Computed values

1. CaBi2O4 (C2/m): HSE06 theoretical direct band gap 4.10 eV, theoretical energy gap including spin-orbit interaction 3.80 eV, ρ_calc 6.71 g cm⁻³, E_hull (compound itself excluded from the hull) 30 meV atom⁻¹
2. SmMgAu (P-62m), (11-21) surface: the study of adsorption in HSE06+D4 (starting from r2SCAN's structures) HSE06+D4 adsorption energy of hydrogen -1.07 eV